Computed values

PBEsol predicts that H-type La₂Si₂O₇ ([010] axis strained uniaxially by -1.5%) (remark: without LO-TO splitting) has a maximum zone-center phonon frequency (no LO-TO splitting) of 1010 cm^-1.
PBEsol predicts that Mg₃RuAu₂ [P4/mmm, #123] (remark: without LO-TO splitting) has a maximum zone-center phonon frequency (no LO-TO splitting) of 334 cm^-1.
SevenNet-0+D3(BJ) (machine-learned potential) gives Ag₂MnSO₆ [R3, #146] (remark: without LO-TO splitting) a maximum zone-center phonon frequency (no LO-TO splitting) of 772 cm^-1.
HSE06 gives LaGa₂ [P6/mmm, #191] ([11̄00] axis strained uniaxially by +1%) (remark: without LO-TO splitting) a maximum zone-center phonon frequency (no LO-TO splitting) of 247 cm^-1.
LDA predicts that CsGaCl₃ [Pm3̄m, #221] (remark: without LO-TO splitting) has a maximum zone-center phonon frequency (no LO-TO splitting) of 190 cm^-1.
PET-OMat-S (machine-learned potential) predicts that Li₃Hg₂In₃Se₈ [P4̄, #81] (remark: without LO-TO splitting) has a maximum zone-center phonon frequency (no LO-TO splitting) of 321 cm^-1.
PET-OMat-S (machine-learned potential) predicts that MnIrCoPb [F4̄3m, #216] (remark: without LO-TO splitting) has a maximum zone-center phonon frequency (no LO-TO splitting) of 186 cm^-1.
PBEsol gives Ti₂Pd₂Co₂ZnAl [P4̄m2, #115] (remark: without LO-TO splitting) a maximum zone-center phonon frequency (no LO-TO splitting) of 361 cm^-1.
PET-MAD-S 1.6 (machine-learned potential) gives MoAg₄ [I4/mmm, #139] (remark: without LO-TO splitting) a maximum zone-center phonon frequency (no LO-TO splitting) of 184 cm^-1.
HSE06+D3(BJ) predicts that C2H7ClN4O5 [P21/c] (remark: without LO-TO splitting) has a maximum zone-center phonon frequency (no LO-TO splitting) of 3689 cm^-1.
MACE-MPA-0+D3(BJ) (machine-learned potential) predicts that In₆NP₃As₂ [Pm, #6] (remark: without LO-TO splitting) has a maximum zone-center phonon frequency (no LO-TO splitting) of 468 cm^-1.
GFN1-xTB (tight binding) gives InGa₂Al₃P₆ [R3, #146] (remark: without LO-TO splitting) a maximum zone-center phonon frequency (no LO-TO splitting) of 374 cm^-1.
PET-OMat-S (machine-learned potential) gives PuSb [P4/mmm, #123] (remark: without LO-TO splitting) a maximum zone-center phonon frequency (no LO-TO splitting) of 130 cm^-1.
SevenNet-0 (machine-learned potential) predicts that HfZr₃GeO₁₀ [R3m, #160] (remark: without LO-TO splitting) has a maximum zone-center phonon frequency (no LO-TO splitting) of 612 cm^-1.
MACE-MPA-0 (machine-learned potential) predicts that YTiNO2 [I212121] (remark: without LO-TO splitting) has a maximum zone-center phonon frequency (no LO-TO splitting) of 803 cm^-1.
PET-MAD-S 1.6+D3(BJ) (machine-learned potential) predicts that C₁₄H₂₄Pb₂ [C2/m, #12] (remark: without LO-TO splitting) has a maximum zone-center phonon frequency (no LO-TO splitting) of 3171 cm^-1.
PET-MAD-S 1.6 (machine-learned potential) gives MgPd₅In₂ [I4/mmm, #139] (remark: without LO-TO splitting) a maximum zone-center phonon frequency (no LO-TO splitting) of 269 cm^-1.
PET-OMat-S (machine-learned potential) predicts that Zr₂FeSi₂ [C2/m, #12] (remark: without LO-TO splitting) has a maximum zone-center phonon frequency (no LO-TO splitting) of 436 cm^-1.
PET-OMAD-S (machine-learned potential) gives SrMg₅Ga₂ [Immm, #71] (remark: without LO-TO splitting) a maximum zone-center phonon frequency (no LO-TO splitting) of 267 cm^-1.
PET-OMAD-S (machine-learned potential) gives Ta5In3 [Cmmm] (remark: without LO-TO splitting) a maximum zone-center phonon frequency (no LO-TO splitting) of 192 cm^-1.
PBEsol predicts that LiNbSe3 [R-3] (remark: without LO-TO splitting) has a maximum zone-center phonon frequency (no LO-TO splitting) of 291 cm^-1.
rVV10 gives CH8N4O4Se [P-1] (remark: without LO-TO splitting) a maximum zone-center phonon frequency (no LO-TO splitting) of 3418 cm^-1.
rVV10 predicts that C₆H₁₇BiN₂O₅ [P1̄, #2] (remark: without LO-TO splitting) has a maximum zone-center phonon frequency (no LO-TO splitting) of 3115 cm^-1.
WC predicts that ordered Cd₀.₂₅Zn₀.₇₅S₀.₇₅Se₀.₂₅ [P3m1, #156] (remark: without LO-TO splitting) has a maximum zone-center phonon frequency (no LO-TO splitting) of 336 cm^-1.
rigid-ion Morse (force field) gives Mg2GeSiO6 [Cc] (remark: without LO-TO splitting) a maximum zone-center phonon frequency (no LO-TO splitting) of 1001 cm^-1.
PET-OMat-S (machine-learned potential) predicts that LaPtCuIn₂ [P4/nmm, #129] (remark: without LO-TO splitting) has a maximum zone-center phonon frequency (no LO-TO splitting) of 185 cm^-1.
PBEsol predicts that CsNa₂As [R3m, #160] (remark: without LO-TO splitting) has a maximum zone-center phonon frequency (no LO-TO splitting) of 207 cm^-1.
PBEsol gives Ag₂ZnSnSTe₃ [Cm, #8] (remark: without LO-TO splitting) a maximum zone-center phonon frequency (no LO-TO splitting) of 279 cm^-1.
PBEsol predicts that LiBaSrO₆At [F4̄3m, #216] (remark: without LO-TO splitting) has a maximum zone-center phonon frequency (no LO-TO splitting) of 670 cm^-1.
Stillinger-Weber (force field) gives ordered Cd₀.₃₇₅Zn₀.₆₂₅S₀.₅Se₀.₅ [P3m1, #156] (remark: without LO-TO splitting) a maximum zone-center phonon frequency (no LO-TO splitting) of 444 cm^-1.
r2SCAN gives Cu₄SnSb [P4mm, #99] (remark: without LO-TO splitting) a maximum zone-center phonon frequency (no LO-TO splitting) of 194 cm^-1.
PET-OMat-S (machine-learned potential) predicts that Cr3Rh4 [I4/mmm] (remark: without LO-TO splitting) has a maximum zone-center phonon frequency (no LO-TO splitting) of 303 cm^-1.